Simulation summary

* triclinic HfO4W in P-1: DFT (PBE) DOS near EF (about ±0.4 eV) 0.472 states/eV per atom